Computed values

* tetragonal LiAl(SO$_{4}$)$_{2}$ in P$\bar{4}$: DFT (r2SCAN) density 2.14 g/cm³, energy above competing phases 57 meV/atom, cohesive energy 4.78 eV/atom
* tetragonal KB$_{5}$C in P4mm: DFT (PBE) density 2.47 g/cm³, energy above competing phases -59 meV/atom, cohesive energy 5.85 eV/atom
* cubic NaAg$_{3}$S$_{2}$ in Fd$\bar{3}$m: r²SCAN+rVV10 density 5.89 g/cm³, energy above competing phases -14 meV/atom, cohesive energy 3.24 eV/atom
* tetragonal ZrFeIr$_{3}$Pt in I4/mmm: DFT (r2SCAN) density 17.04 g/cm³, cohesive energy 6.86 eV/atom, states at Fermi level 0.555 per eV per atom
* LiPdPb in Cmcm: DFT (r2SCAN) density 9.68 g/cm³, energy above competing phases -33 meV/atom, cohesive energy 3.27 eV/atom, states at Fermi level 0.28 per eV per atom
* monoclinic In$_{3}$O$_{4}$F in C2/m: r²SCAN+rVV10 density 7.33 g/cm³, energy above competing phases 126 meV/atom, cohesive energy 4.48 eV/atom
* cubic NbW in Fd$\bar{3}$m: DFT (r2SCAN) density 13.73 g/cm³, energy above competing phases -17 meV/atom, cohesive energy 7.26 eV/atom, states at Fermi level 0.65 per eV per atom
* K2Li4Te3 in P4/nmm: DFT (r2SCAN) density 3.26 g/cm³, energy above competing phases 5 meV/atom, cohesive energy 2.89 eV/atom
* rhombohedral NaLiMg$_{2}$F$_{6}$ in R3: DFT (r2SCAN) density 2.97 g/cm³, energy above competing phases 29 meV/atom, cohesive energy 4.65 eV/atom
* tetragonal ordered Hg$_{0.5}$Cd$_{0.5}$Te in P$\bar{4}$m2: r²SCAN+rVV10 density 6.81 g/cm³, energy above competing phases 5 meV/atom, cohesive energy 2.10 eV/atom
* monoclinic MnIr$_{3}$Si$_{2}$ in P2$_{1}$/m: DFT (r2SCAN) density 13.84 g/cm³, energy above competing phases 47 meV/atom, cohesive energy 6.27 eV/atom, states at Fermi level 0.41 per eV per atom
* monoclinic Li$_{2}$MgTiO$_{4}$ in P2$_{1}$/c: DFT (r2SCAN) density 2.72 g/cm³, cohesive energy 5.45 eV/atom
* orthorhombic POBrF$_{2}$ in Pnma: r²SCAN+rVV10 density 2.95 g/cm³, energy above competing phases 22 meV/atom, cohesive energy 3.98 eV/atom
* double perovskite Cs$_{2}$NaYBr$_{6}$: r²SCAN+rVV10 density 4.04 g/cm³, energy above competing phases -15 meV/atom, cohesive energy 3.69 eV/atom [observed: Cs2NaYBr6 (Fm-3m): density 3.9 g/cm³ (Ce-doped)]
* orthorhombic ScFe$_{6}$Ga$_{6}$ in Immm: DFT (r2SCAN) density 7.37 g/cm³, energy above competing phases -24 meV/atom, cohesive energy 4.05 eV/atom, states at Fermi level 0.40 per eV per atom
* monoclinic ordered In$_{0.5}$Al$_{0.5}$F$_{3}$ in P2$_{1}$/c: DFT (r2SCAN) density 4.12 g/cm³, energy above competing phases 3 meV/atom, cohesive energy 4.74 eV/atom